Computed values

formula & system & theory & remark & NQCC C_Q for ¹⁷O [MHz] \\
\hline
amorphous InGaZnO4 (cooled at 3 K/ps) & O atom (bonded to 1 In, 1 Ga and 1 Zn; 2.95 Å from the defect) at interstitial H (charge -1; as H on metal; nearest metals Zn at 1.6 Å, Zn at 1.8 Å, Ga at 3.0 Å, Zn at 3.4 Å and Zn at 3.4 Å) & LAK on r2SCAN geometries & such values missed their lab check; a learned potential made the glass; usually not the lowest form at this charge; includes a lasting rearrangement of the glass & 5.18 \\